First-principles data

(001)-oriented tetragonal LaCuOTe surface [P4/nmm]
functional: r²SCAN
surface energy γ: 0.67 J/m^2

Sr2ScGaO5 [Ima2], (110) surface
functional: r²SCAN
surface energy γ: 1.40 J/m^2

1T-MoS2 [P-3m1], (0001) surface
functional: r2SCAN+rVV10
surface energy γ: 0.22 J/m^2

Au5GeO4 [P21/c], (010) surface
functional: r²SCAN
surface energy γ: 0.45 J/m^2